Calculated properties

According to r²SCAN+rVV10, Cs2TaCl6 (Fm-3m) (remark: has imaginary modes) has a softest phonon mode frequency (negative if unstable) of -258 cm-1 and a phonon cut-off frequency ν_max of 341 cm-1.
According to r2SCAN meta-GGA, CaLaMgNbO6 (Cm) (remark: has imaginary modes) has a softest phonon mode frequency (negative if unstable) of -101 cm-1 and a phonon cut-off frequency ν_max of 779 cm-1.
According to r2SCAN meta-GGA, Cu2MnSbS4 (I-42m) (remark: has imaginary modes) has a softest phonon mode frequency (negative if unstable) of -25 cm-1.
At the r²SCAN+U level, CaWF6 (R-3) (remark: has imaginary modes) shows a softest phonon mode frequency (negative if unstable) of -87 cm-1 and a phonon cut-off frequency ν_max of 644 cm-1.
At the r²SCAN+rVV10 level, AgPS3 (P42/mnm) (remark: has imaginary modes) shows a softest phonon mode frequency (negative if unstable) of -14 cm-1, a phonon cut-off frequency ν_max of 615 cm-1 and a highest zone-centre LO frequency of 610 cm-1.
According to r²SCAN+U, SrV4O10 (Cm) (remark: has imaginary modes) has a softest phonon mode frequency (negative if unstable) of -395 cm-1, a phonon cut-off frequency ν_max of 1040 cm-1 and a highest zone-centre LO frequency of 1037 cm-1.
According to r2SCAN meta-GGA, Sm2Bi2Ti3O12 (I4/mmm) (remark: has imaginary modes) has a softest phonon mode frequency (negative if unstable) of -263 cm-1 and a phonon cut-off frequency ν_max of 931 cm-1.
According to r²SCAN+rVV10, Ag3Bi3ZrSe8 (R-3m) (remark: has imaginary modes) has a softest phonon mode frequency (negative if unstable) of -22 cm-1, a phonon cut-off frequency ν_max of 198 cm-1 and a highest zone-centre LO frequency of 194 cm-1.
At the r2SCAN meta-GGA level, CaPbF6 (Fm-3m) (remark: has imaginary modes) shows a softest phonon mode frequency (negative if unstable) of -30 cm-1, a phonon cut-off frequency ν_max of 585 cm-1 and a highest zone-centre LO frequency of 584 cm-1.
At the r2SCAN meta-GGA level, biphosphammite (NH6PO4) (remark: has imaginary modes) shows a softest phonon mode frequency (negative if unstable) of -740 cm-1, a phonon cut-off frequency ν_max of 3343 cm-1 and a highest zone-centre LO frequency of 3343 cm-1.
At the r2SCAN meta-GGA level, Ba2YNbO6 (Pn-3) (remark: has imaginary modes) shows a softest phonon mode frequency (negative if unstable) of -76 cm-1 and a phonon cut-off frequency ν_max of 807 cm-1.
At the r²SCAN+U level, La2MgWO6 (P-1) (remark: has imaginary modes) shows a softest phonon mode frequency (negative if unstable) of -69 cm-1 and a phonon cut-off frequency ν_max of 725 cm-1.